Calculations on monoclinic Na₂Li₂SnO₄ (sodium lithium tin oxide) (space group C2/m) with SevenNet-0 (machine-learned potential) yield a volume of 12 A^3/atom.
Calculations on tetragonal Sc₄BiSb₃S₄ (space group I4mm) with OFR2 yield a near-Fermi-level density of states (DOS, window half-width ≈ 0.4 eV) of 0.419 states/eV per atom.
With r2SCAN, we obtain for tetragonal BeAg₂SnS₄ (beryllium silver tin sulfide) (space group I4̄2m) a CBM effective mass of 0.19 mₑ.
Calculations on tetragonal intermetallic NiCoGa₂ (space group P4/mmm) with HISS yield a near-Fermi-level density of states (DOS, window half-width ≈ 0.2 eV) of 0.180 states/eV per atom and a Fermi-surface average of v_F of 9.667 10⁵ m/s.
With HSE06, we obtain for orthorhombic Al₃B₂As₅ (space group Imm2) a calculated energy band gap of 1.2 eV.
Calculations on tetragonal intermetallic Mg₄IrCu (space group I422) (at 2.5 gigapascals) with HSE06 yield a volume of 18 A^3/atom.
With PET-OMat-S+D3(BJ) (machine-learned potential), we obtain for tetragonal ordered MgSn₀.₅Si₀.₅N₂ (space group I4̄2m) (uniaxial strain ε = -1.5% along [100]) a volume of 12 A^3/atom.
With MEAM (force field), we obtain for Mn4FeNi3 (space group Fmm2) a VRH shear modulus G of 52.29 GPa, a Hill-averaged Young's modulus of 141.1 GPa, a maximum zone-centre vibrational frequency of the computational cell of 260.1 cm⁻¹, a mixing enthalpy with respect to Pmmn MnFe and Pmmn MnNi of -13.33 meV/atom, an isotropic Poisson ratio (VRH) of 0.349 and a longitudinal wave velocity of the polycrystalline aggregate of 5.338 km s⁻¹.